Simulation summary

wurtzite GaN in P63mc, No. 186, defect pair of a B-on-Ga substitution and a native N interstitial, charge +1, spin 1, about Cs symmetry, nucleus: Ga with 4 N at 1.96 to 2.03 Å, 3.37 Å from the atom with the most spin
functional: HSE06 hybrid DFT
remark: the isotropic part lacks core polarization
isotropic hf interaction constant a of ⁶⁹Ga: -11.9 MHz
anisotropic part (A∥ − a_iso)/2 of the ⁶⁹Ga hyperfine interaction: 0.96 MHz